| Compound | Theory | Cell volume per atom [Å^3/atom] |
|---|---|---|
| Heusler AlCo2Ti | GGA-PBEsol | 11.9 |